Pt$_9$In$_2$Al [P4/mmm] / DFT-r2SCAN / small-sphere absorption in water over the 400–700 nm range 11 μm²/μm³ / small-sphere absorption in water over the 700–1350 nm range 4.0 μm²/μm³
NiRhTe$_4$ [C2/m] / r2SCAN+rVV10 / shear modulus 26.4 GPa / Young modulus 68.3 GPa / Poisson's ratio ν 0.29 / crystal density 7.92 g/cm3 / incompressibility K 48.4 GPa / universal anisotropy index A^U 1.3
C15 PuAl$_2$ / DFT-r2SCAN / computed E$_g$ 0.0 eV [measured: band gap = 0 eV (MgCu2 type, metallic, no gap)]
RuW$_2$Te$_4$ [P1] / DFT-HSE06 / computed E$_g$ 0.6 eV
BaHgBe2F8 [C2/m] / DFT-r2SCAN / magnitude of e²qQ/h at the Be site 0.130 MHz / highest Be NQR frequency 0.071 MHz
SrMgAl [Pnma] / DFT-r2SCAN / CIE L* 81 / a* coordinate in CIELAB color space 4 / CIELAB b* 1 / chroma C* 5
Ba$_2$MgPd$_3$Sn$_4$ [P-4m2] / DFT-r2SCAN / per-atom electron population of the occupied Sn(5p) states 3.2 / occupied Sn 5p band center relative to the Fermi level -2.23 eV
CaScPd2As2 [P63/mmc] / DFT-r2SCAN / per-atom electron population of the occupied Sc(3d) states 1.8 / occupied Sc 3d band center relative to the Fermi level -2.77 eV / per-atom electron population of the occupied Pd(4d) states 9.3 / occupied Pd 4d band center relative to the Fermi level -3.51 eV / per-atom electron population of the occupied As(4s) states 1.6 / occupied As 4s band center relative to the Fermi level -11.61 eV
Zr2TiInN [P4/mmm] / DFT-r2SCAN / Bader volume averaged over Zr sites 16.0 Å3 / Bader volume averaged over Ti sites 13.0 Å3 / Bader volume averaged over In sites 28.4 Å3 / Bader volume averaged over N sites 12.4 Å3
Hf$_4$AlC$_2$Sb [P-6m2] / DFT-r2SCAN / Hf 5d partial density of states at the Fermi level per eV per Hf atom 0.36 / Al 3p partial density of states at the Fermi level per eV per Al atom 0.11 / C 2p partial density of states at the Fermi level per eV per C atom 0.050 / Sb 5s partial density of states at the Fermi level per eV per Sb atom 0.017 / Sb 5p partial density of states at the Fermi level per eV per Sb atom 0.48
V(BF$_4$)$_2$ [C2/m] / DFT-HSE06 / computed E$_g$ 5.1 eV
Ba$_3$LuIr$_2$O$_9$ [P6$_3$/mmc] / DFT-r2SCAN / average net Bader charge per Ba atom 1.61 e / average net Bader charge per Lu atom 2.17 e / average net Bader charge per Ir atom 1.81 e / average net Bader charge per O atom -1.18 e